HSE06 predicts that interstitial O near the a-HfO2/a-InGa3Zn2O8 interface (0.1 Å into amorphous HfO2 from interface 2, bonded to 1 Hf + 2 O at charge +2 and to 2 Hf + 1 In at charge -2) (remark: one site in one model; the glass itself may hold the carrier; this method missed its lab check) has a +2/+1 CTL referenced to the VBM of amorphous InGa3Zn2O8 of 0.60 eV, an E_C − E_t (+2/+1, a-InGa3Zn2O8) of 2.26 eV, a +2/+1 CTL referenced to the VBM of amorphous HfO2 of 0.54 eV, an E_C − E_t (+2/+1, a-HfO2) of 5.02 eV, a +1/0 CTL referenced to the VBM of amorphous InGa3Zn2O8 of 0.68 eV and an E_C − E_t (+1/0, a-InGa3Zn2O8) of 2.18 eV. r2SCAN predicts that V_O–N complex near the a-Al2O3/a-InGa3Zn2O8 interface (depth in a-InGa3Zn2O8 = 1.1 Å, relative to interface 1) (remark: one site in one model; the glass itself may hold the carrier; includes a wider rearrangement of the stack; an unsure charge correction; its depth differs with its charge; the same calculation in HSE06 missed its lab check) has a +4/+3 CTL referenced to the VBM of amorphous InGa3Zn2O8 of 0.80 eV.